Compound & Space group & Case & Method & E_surf [J/m²] \\
\hline
VCo3Pd2 & Pmmm & (013) surface & r²SCAN & 1.89 \\
cubic Bi4In3HgLi & P-43m & (110)-oriented surface & r²SCAN+rVV10 & 0.39 \\
tetragonal CdRaO2 & I4/mcm & (103)-oriented surface & r²SCAN & 0.57 \\
tetragonal PtNiFe2 & P4/mmm & (101)-oriented surface & r²SCAN & 2.19 \\
orthorhombic CuMn2 & Fmmm & (100)-oriented surface & r²SCAN & 1.69 \\
monoclinic BiK3O4 & P2/c & (010)-oriented surface & r²SCAN & 0.38 \\
tetragonal IrMgY4Si2 & I4/mcm & (411)-oriented surface & r²SCAN & 1.16 \\
hexagonal In5Cu3La4 & P-6m2 & (10-11)-oriented surface & GGA-PBEsol & 0.95 \\
Co3Ni4Pt & Amm2 & (011) surface & r²SCAN & 2.13 \\
tetragonal Al2Mn5W & P4/mmm & (112)-oriented surface & r²SCAN & 1.83 \\
tetragonal Li4OCl2 & I4/mmm & (001)-oriented surface & r²SCAN & 0.22 \\
monoclinic lithium iron(III) diphosphate & C2 & (201)-oriented surface & r²SCAN+U & 0.32 \\
tetragonal CrMo2B2 & P4/mbm & (301)-oriented surface, NSP calculation & GGA-PBEsol & 3.66 \\
cubic Cs4SiTe4 & P-43m & (310)-oriented surface & r²SCAN+rVV10 & 0.14 \\
triclinic HgSiSF6 & P-1 & (101)-oriented surface & r²SCAN & 0.13 \\
monoclinic C5H5N3S3 & C2/c & (100)-oriented surface & r²SCAN+rVV10 & 0.16 \\
orthorhombic W2AlLiN4 & Pnnm & (010)-oriented surface & r²SCAN & 2.36 \\
γ-indium sesquiselenide & P6_1 & (10-10)-oriented surface & r²SCAN+rVV10 & 0.49 \\
orthorhombic VNiTe2 & Pmna & (010)-oriented surface & r²SCAN+rVV10 & 0.19 \\
monoclinic Mg4Si2O7(OH)2·H2O & Cm & (001)-oriented surface & r²SCAN+rVV10 & 0.74 \\
tetragonal Sn4Pd3Fe2Ti3Hf & P4_2mc & (102)-oriented surface & r²SCAN & 1.66 \\
trigonal LuNdCa2Li2F12 & P3 & (0001)-oriented surface & r²SCAN & 0.89 \\
cubic SnTi3 & Pm-3n & (211)-oriented surface & r²SCAN & 1.73 \\
InSn3Sb & C2/m & (111) surface & r²SCAN+rVV10 & 0.72 \\